Calculated properties

Within PBEsol+DMFT, vanadium replacing lead in lead diselenide (No. 140) (25% V substitution) is found to have a largest paramagnetic-state d-shell local moment at long times of 2.965 μB and a largest equal-time local magnetic moment of any d shell of 3.168 μB.
Within PBEsol+DMFT, As_Se (site 2 of 4) in Mo2CrS2Se4 (No. 156) (substituted fraction x = 1/16) (remark: doubtful: the cells may differ in a second way, such as a distortion that only some of them made, so their differences needn't come from the stated change) is found to have a largest paramagnetic-state d-shell local moment at long times of 0.929 μB and a largest equal-time local magnetic moment of any d shell of 2.230 μB.
Co_In in TlSe-type InGaTe2 (substituted fraction x = 1/8) was studied in PBEsol+DMFT, where its largest paramagnetic-state d-shell local moment at long times equals 1.977 μB and its largest equal-time local magnetic moment of any d shell equals 1.995 μB.
Within PBEsol+DMFT, BiCo2F9 (No. 150) (remark: not the ground state) is found to have a largest paramagnetic-state d-shell local moment at long times of 3.815 μB and a largest equal-time local magnetic moment of any d shell of 3.837 μB.
Within PBEsol+DMFT, TiMnS4 (No. 10) is found to have a largest paramagnetic-state d-shell local moment at long times of 2.931 μB and a largest equal-time local magnetic moment of any d shell of 3.199 μB.
The (100) surface of Rb2PdH4 (No. 136) (film thickness 14.5 Å) was studied in PBEsol+DMFT, where its largest paramagnetic-state d-shell local moment at long times equals 0.021 μB and its largest equal-time local magnetic moment of any d shell equals 0.661 μB.
Vanadium replacing platinum (4-fold site) in diplatinum silicide (No. 157) (substituted fraction x = 1/18) was studied in PBEsol+DMFT, where its largest paramagnetic-state d-shell local moment at long times equals 1.968 μB and its largest equal-time local magnetic moment of any d shell equals 2.516 μB.
V_Mn (q = 0) in Cs3MnH5 (No. 140) (36-atom simulation cell) was studied in PBEsol+DMFT, where its largest paramagnetic-state d-shell local moment at long times equals 4.706 μB and its largest equal-time local magnetic moment of any d shell equals 4.737 μB.
NaLiMnS2 (No. 1) was studied in PBEsol+DMFT, where its largest paramagnetic-state d-shell local moment at long times equals 4.752 μB and its largest equal-time local magnetic moment of any d shell equals 4.778 μB.
Within PBEsol+DMFT, Ta_i (q = 0) in VMo2TaS8 (No. 187) (36-atom simulation cell) is found to have a largest paramagnetic-state d-shell local moment at long times of 0.566 μB and a largest equal-time local magnetic moment of any d shell of 1.843 μB.
Within PBEsol+DMFT, NbCo2Sn (No. 51) is found to have a largest paramagnetic-state d-shell local moment at long times of 0.441 μB and a largest equal-time local magnetic moment of any d shell of 1.707 μB.
Cl_O in LaNiO2 (No. 123) (substituted fraction x = 1/16) was studied in PBEsol+DMFT, where its largest paramagnetic-state d-shell local moment at long times equals 0.890 μB and its largest equal-time local magnetic moment of any d shell equals 1.089 μB.
Within PBEsol+DMFT, Se_Te (q = 0) in CuMnSeTe (No. 8) (32-atom simulation cell) is found to have a largest paramagnetic-state d-shell local moment at long times of 4.339 μB and a largest equal-time local magnetic moment of any d shell of 4.399 μB.
Rh_Co in LaCoC2 (No. 38) (substituted fraction x = 1/8) was studied in PBEsol+DMFT, where its largest paramagnetic-state d-shell local moment at long times equals 0.186 μB and its largest equal-time local magnetic moment of any d shell equals 1.451 μB.
The (001) surface of CrAl12 (No. 204) (film thickness 11.2 Å) was studied in PBEsol+DMFT, where its largest paramagnetic-state d-shell local moment at long times equals 0.825 μB, its largest equal-time local magnetic moment of any d shell equals 2.166 μB and its QP mass enhancement equals 1.234.
Within PBEsol+DMFT, the (001) surface of Mo2IrNiGe2 (No. 115) (film thickness 6.3 Å) is found to have a largest paramagnetic-state d-shell local moment at long times of 0.727 μB, a largest equal-time local magnetic moment of any d shell of 1.915 μB and a QP mass enhancement of 1.691.
VGa3 (No. 139) was studied in PBEsol+DMFT, where its largest paramagnetic-state d-shell local moment at long times equals 0.244 μB, its largest equal-time local magnetic moment of any d shell equals 1.895 μB and its QP mass enhancement equals 1.318.
Within PBEsol+DMFT, P substituting for O in K2H2MnOF5 (P21/m) (1 in 4) (remark: not the ground state) is found to have a largest paramagnetic-state d-shell local moment at long times of 3.920 μB and a largest equal-time local magnetic moment of any d shell of 3.965 μB.
Within PBEsol+DMFT, Ni_Co in MnCo2Ge (No. 225) (substituted fraction x = 1/16) is found to have a largest paramagnetic-state d-shell local moment at long times of 3.380 μB and a largest equal-time local magnetic moment of any d shell of 3.563 μB.
Within PBEsol+DMFT, Te_As (q = 0) in CrAsTe (No. 198) (24-atom simulation cell) is found to have a largest paramagnetic-state d-shell local moment at long times of 3.401 μB and a largest equal-time local magnetic moment of any d shell of 3.609 μB.
Within PBEsol+DMFT, the (001) surface of Cr4SnS8 (No. 216) (film thickness 5.0 Å) is found to have a largest paramagnetic-state d-shell local moment at long times of 3.077 μB and a largest equal-time local magnetic moment of any d shell of 3.304 μB.
Within PBEsol+DMFT, Er_La in rhombohedral LaCuO3 (substituted fraction x = 1/8) is found to have a largest paramagnetic-state d-shell local moment at long times of 0.111 μB and a largest equal-time local magnetic moment of any d shell of 0.941 μB.
Within PBEsol+DMFT, the (110) surface of TiMoAl4 (No. 74) (film thickness 8.2 Å) is found to have a largest paramagnetic-state d-shell local moment at long times of 0.554 μB, a largest equal-time local magnetic moment of any d shell of 1.838 μB and a QP mass enhancement of 1.237.
Within PBEsol+DMFT, Bi_Mo (q = 0) (5-fold site) in CuBiMo2O8 (No. 1) (36-atom simulation cell) is found to have a largest paramagnetic-state d-shell local moment at long times of 0.868 μB and a largest equal-time local magnetic moment of any d shell of 0.960 μB.
Within PBEsol+DMFT, Se_Pd (q = 0) (next to 6 Se) in Pd3Se4 (No. 166) (28-atom simulation cell) is found to have a largest paramagnetic-state d-shell local moment at long times of 0.031 μB and a largest equal-time local magnetic moment of any d shell of 0.959 μB.
S_O (site 1 of 2) in Ba2CaRuO6 (No. 87) (16.7% S substitution) was studied in PBEsol+DMFT (remark: not the ground state), where its largest paramagnetic-state d-shell local moment at long times equals 1.480 μB and its largest equal-time local magnetic moment of any d shell equals 2.136 μB.
Within PBEsol+DMFT, Mn_Cu (site 1 of 2) in pseudolyonsite (copper(II) orthovanadate) (substituted fraction x = 1/6) (remark: not the ground state) is found to have a largest paramagnetic-state d-shell local moment at long times of 4.581 μB and a largest equal-time local magnetic moment of any d shell of 4.627 μB.
Within PBEsol+DMFT, Ni_Sn in kesterite CZTS (substituted fraction x = 1/5) is found to have a largest paramagnetic-state d-shell local moment at long times of 0.383 μB and a largest equal-time local magnetic moment of any d shell of 1.016 μB.
Within PBEsol+DMFT, the (110) surface of NiNbO4 (No. 109) (film thickness 9.3 Å) is found to have a largest paramagnetic-state d-shell local moment at long times of 0.956 μB and a largest equal-time local magnetic moment of any d shell of 1.425 μB.
Within PBEsol+DMFT, the (100) surface of Sr2Cu3O5 (Cmmm) (3.9 Å film) is found to have a largest paramagnetic-state d-shell local moment at long times of 0.828 μB and a largest equal-time local magnetic moment of any d shell of 0.937 μB.
The (010) surface of MoBiO4 (Pnc2) (5.4 Å film) was studied in PBEsol+DMFT, where its largest paramagnetic-state d-shell local moment at long times equals 0.771 μB and its largest equal-time local magnetic moment of any d shell equals 1.634 μB.
NaLa2FeO6 (No. 148) was studied in PBEsol+DMFT, where its largest paramagnetic-state d-shell local moment at long times equals 2.872 μB and its largest equal-time local magnetic moment of any d shell equals 3.134 μB.